First-principles data

Task: estimate the DFT (PBEsol) result for Fe6Pt3PdNi2 (P4/mmm).
Answer: a-axis length 2.635 Å and cell parameter along the c axis 21.72 Å

Task: estimate the r2SCAN meta-GGA result for the (10-10) surface plane of hexagonal Hf2Zr7 (P-62m, #189) (thickness t = 22.4 Å).
Answer: surface energy 1.83 J m-2

Task: estimate the HSE06 hybrid DFT result for geikielite (magnesium titanate).
Answer: calculated largest energy gap near the Fermi level 5.327 eV and calculated energy gap between occupied and unoccupied states 5.327 eV
Experimentally, it has a band gap of 3.7 eV (geikielite).

Q: What does r2SCAN meta-GGA give for the (11-20) surface plane of rhombohedral Pb2TaRuO6 (R-3, #148) (thickness t = 5.6 Å)?
A: The max. atomic spin moment ms is 0.554 μB.

Q: What does PET-OMAD-S (machine-learned potential) give for Sc5N4 (R-3m)?
A: The elastic modulus C44 is 46.85 GPa and the ν_VRH is 0.269.

Task: estimate the HSE12s result for the (100) surface plane of tetragonal ordered AlP0.4Sb0.6 (I-4m2, #119) (thickness t = 8.3 Å).
Answer: valence band maximum below the vacuum level 5.27 eV

Q: What does DFT (PBEsol) give for the point defect V_Y^{0} (site 5 of 5) in tetragonal LaY14Zr (P4/mmm, #123) (32-atom cell, μi = μi(pure element))?
A: The defect formation enthalpy ΔHf is 1.85 eV.

Task: estimate the optB88-vdW result for trigonal Ru3Rh4Co7 (P3m1, #156).
Answer: density of states within about 0.4 eV of the Fermi energy 1.191 states/eV per atom, spin polarisation near the Fermi level -11.24 % and max. atomic spin moment ms 1.646 μB

Task: estimate the DFT (PBEsol) result for orthorhombic Hf2Co2Zn (Immm, #71).
Answer: compression modulus 168 GPa

Task: estimate the HISS result for the (010) surface plane of monoclinic ordered Cd0.8Hg0.2S0.8Te0.2 (Cm, #8) (thickness t = 6.3 Å).
Answer: E_vac − E_CBM 3.70 eV

Q: What does DFT-LDA give for the (010) surface plane of orthorhombic Ti5In (Amm2, #38) (thickness t = 8.8 Å)?
A: The calculated VBM–CBM gap is 0.00 eV.

Task: estimate the PBE0 result for the point defect Ga_B (site 1 of 2) in monoclinic BS2 (boron disulfide) (P2_1/c, #14) (1 of 16 replaced).
Answer: calculated largest energy gap near the Fermi level 4.000 eV and calculated energy gap between occupied and unoccupied states 4.000 eV

Q: What does PET-OMAD-S (machine-learned potential) give for orthorhombic WIr3 (Pmmn, #59)?
A: The heat of formation is -0.31 eV/atom.

Q: What does r2SCAN meta-GGA give for the point defect Al_Zn (site 1 of 3) in rhombohedral ZnSe (zinc selenide) (R3m, #160) (1 of 12 replaced)?
A: The substitutional energy is 1.38 eV.

Q: What does HSE12 give for the point defect Bi_Sn (site 1 of 3) in orthorhombic Ba2MgAg3Sn4 (C222, #21) (1 of 12 replaced)?
A: The density of states within about 0.4 eV of the Fermi energy is 0.341 states/eV per atom.

Task: estimate the DFT (PBEsol) result for Ni substituting for Zn (next to 4 Ag and 8 Zn) in Ag4Zn5 (I4/mmm) (1 in 15).
Answer: density of states within about 0.4 eV of the Fermi energy 0.290 states/eV per atom

Task: estimate the HSE06 hybrid DFT result for YNb2Pd9 (P4/mmm).
Answer: density of states within about 0.4 eV of the Fermi energy 0.713 states/eV per atom

Task: estimate the DFT (PBEsol) result for the (100) surface plane of orthorhombic Fe3RhPd2 (Cmmm, #65) (thickness t = 7.5 Å).
Answer: density of states within about 0.2 eV of the Fermi energy 1.066 states/eV per atom, spin polarisation near the Fermi level -53.19 % and max. atomic spin moment ms 3.075 μB

Q: What does optB88-vdW give for the (110) surface plane of tetragonal NbIr4Al5 (P4/mmm, #123) (thickness t = 6.3 Å) (remark: doubtful: it includes the strain energy of another functional's geometry)?
A: The surface energy is 2.04 J m-2.

Q: What does HSE06 hybrid DFT give for tetragonal Sr2InAu3Ge4 (P-4m2, #115)?
A: The calculated VBM–CBM gap is 0.00 eV.

Q: What does SevenNet-0 (machine-learned potential) give for the (100) surface plane of tetragonal Ba2Ag2CoO2Se2 (I4/mmm, #139) (thickness t = 6.0 Å)?
A: The surface energy is 0.62 J m-2.

Q: What does DFT (PBEsol) give for Mn substituting for Ti in Ruddlesden-Popper Sr2TiO4 (I4/mmm) (1 in 5)?
A: The net spin magnetisation per cell is 3 μB.

Q: What does DFT (PBEsol) give for the point defect As_Se (site 2 of 4) in triclinic CdZn5S2Se4 (P1, #1) (1 of 8 replaced)?
A: The a-axis length is 3.948 Å, the b is 6.860 Å, the cell parameter along the c axis is 10.59 Å, the mean dopant–neighbour distance over the 4 closest atoms is 2.415 Å and the relative change in volume per atom is -0.290 %.

Q: What does r²SCAN+SOC give for the point defect W_Si in trigonal TaSi2 (tantalum disilicide) (P3_112, #151) (1 of 18 replaced)?
A: The density of states within about 0.4 eV of the Fermi energy is 0.310 states/eV per atom.